Computed values

Crystal	Symmetry	Case	Theory	Remark	Result
MnCu₇As₄	No. 38	-	DFT-PBE	-	density 7.573 g/cm³; mean distance to the nearest neighbour 2.482 Å; lattice constant a 3.846 Å; lattice constant b 7.651 Å; lattice constant c 11.92 Å; mean distance from the As site to its 9 nearest neighbours 2.617 Å
AlBN₂	No. 156	-0.8% (0001) biaxial strain	GW (G0W0 from PBEsol)	-	calculated band gap 5.47 eV
B2 RuAl	No. 221	pressurized to 6 GPa	DFT-r2SCAN	without LO-TO splitting	top optical phonon 340 cm-1
MgLu₄Pd₂Zn	No. 166	+1.2% (0001) biaxial strain	MACE-MPA-0 (machine-learned potential)	-	volume 22.0 Å³/atom